Calculated properties

Formula & Space group & System & Functional & Result \\
\hline
IrCo6Ni5 & Immm & (001) surface, 10.4 Å film & GGA-PBEsol & magnetic moment 1.19 μ_B/atom \\
SnGe & C2/m, No. 12 & - & GGA-PBEsol & cell volume per atom 22.5 Å3/atom \\